First-principles data

Sr$_{2}$HfTiO$_{6}$ (space group No. 87), substitutional potassium impurity at the strontium site, 1 out of 6; PBE; lattice parameter a 5.701 angstrom; c 8.112 angstrom; average distance from the dopant site to its 12 nearest neighbors 2.905 angstrom; ΔV$_{atom}$/V$_{atom}$ 0.822 %
TiRuO$_{4}$(010) surface (space group No. 65), t$_{film}$ = 6.6 Å; r2SCAN; total magnetic moment per atom 0.33 μ_B/atom
Bi$_{2}$Sb$_{2}$STe$_{5}$ (space group No. 6), nanosheet, layer count 1; PBE+D3 (remark: doubtful); conduction band minimum below the vacuum level 4.53 eV
PtPdGe$_{2}$(100) surface (space group No. 31), t$_{film}$ = 7.4 Å; PBE; electron work function 4.59 eV
Pb$_{4}$SnSeTe$_{4}$(100) surface (space group No. 44), t$_{film}$ = 9.1 Å; CHGNet 0.3.0 (machine-learned potential); surface energy σ 0.14 J m-2
sulvanite Cu$_{3}$TaS$_{4}$, neutral native sulfur interstitial, 32-atom host supercell; PBE; maximum host-atom displacement 1.024 angstrom
Pb2SSe (space group P4mm), (110) surface, 9.2 Å film; PBEsol; surface energy σ 0.30 J m-2
Ni$_{4}$InSb (space group No. 187); vdW-DF-cx (remark: doubtful: it includes the strain energy of another functional's geometry); E$_{f}$ 0.01 eV/atom
Si$_{2}$Ge$_{3}$C$_{7}$ (space group No. 8); PBEsol (remark: doubtful: the cell and its end members may not have kept one structure); E$_{mix}$ (ref. Si$_{5}$C$_{7}$ and Ge$_{5}$C$_{7}$, both Cm) 27.07 meV atom⁻¹
Sr$_{4}$HgCdGe$_{2}$ (space group No. 166), neutral strontium monovacancy (next to 3 Cd, 4 Ge and 1 Hg), 32-atom host supercell; PBEsol; mean radial displacement of the defect's first coordination shell (positive outward) -0.756 angstrom; maximum host-atom displacement 1.370 angstrom
nickeline (NiAs), neutral antisite nickel on the arsenic sublattice, Ni-rich environment, 32 atoms per supercell; PBE; energy of formation 0.62 eV
ordered Ge$_{0.3}$Si$_{0.7}$ (space group No. 5), neutral antisite germanium on the silicon sublattice (site 3 of 4), Ge-rich environment, 30 atoms per supercell; PET-OMat-S (machine-learned potential); energy of formation 0.04 eV
W2MoC3 (space group P-6m2), P substituting for C (next to 3 Mo and 3 W), 16.7% P; r2SCAN; lattice parameter a 2.958 angstrom; c 8.753 angstrom; average distance from the dopant site to its 6 nearest neighbors 2.415 angstrom; ΔV$_{atom}$/V$_{atom}$ 5.929 %
InAlSbBi (space group R3m), (11-20) surface, 9.2 Å film; PBE; mean distance to the closest neighbouring atom 2.757 angstrom; film thickness (nucleus to nucleus) 7.678 angstrom; shortest interatomic distance d$_{min}$ 2.680 angstrom
ordered Si$_{0.5}$Sn$_{0.5}$(110) surface (space group No. 216), H-passivated thin film, t = 4.3 Å; HSE06@PBE; calculated minimum direct band gap 2.669 eV
GeS, sheet; LAK; conduction band minimum below the vacuum level 3.10 eV
Li$_{2}$PdH$_{4}$(101) surface (space group No. 139), t$_{film}$ = 11.0 Å; PBE; surface energy σ 0.19 J m-2
SiC(11$\bar{2}$0) surface (space group No. 166), t$_{film}$ = 9.2 Å; LDA; mean distance to the closest neighbouring atom 1.678 angstrom; film thickness (nucleus to nucleus) 7.678 angstrom; shortest interatomic distance d$_{min}$ 1.350 angstrom
BO$_{2}$N (space group No. 25); PBE+D3(BJ); calculated minimum direct band gap 0.355 eV
ScZr$_{3}$N (space group No. 63); PBEsol; V/N 18.7 Å^3/atom
Sr$_{3}$ZrTiRuO$_{9}$ (space group No. 156), substitutional lanthanum impurity at the strontium site (site 2 of 3), 16.7% La-doped; PBE; electronic DOS in a window of about ±0.4 eV centered on the Fermi energy 0.214 states/eV per atom; spin polarization P close to the Fermi level -67.81 %; total magnetization of the cell 2.988 Bohr magnetons; highest spin moment of any atom 1.120 Bohr magnetons
Zr3STe5 (space group P3m1), Bi substituting for Te (site 4 of 5), 1 in 20; r2SCAN+rVV10 (remark: doubtful: it includes the strain energy of another functional's geometry); substitution energy E$_{sub}$ 1.72 eV
Ga4Te2SeS (space group Cm), sheet, 1 layer; PET-OMat-S+D3(BJ) (machine-learned potential); E$_{f}$ -0.39 eV/atom
HfTi$_{2}$N$_{3}$(110) surface (space group No. 139), t$_{film}$ = 8.7 Å; PBEsol; mean distance to the closest neighbouring atom 2.055 angstrom; film thickness (nucleus to nucleus) 6.659 angstrom; shortest interatomic distance d$_{min}$ 1.986 angstrom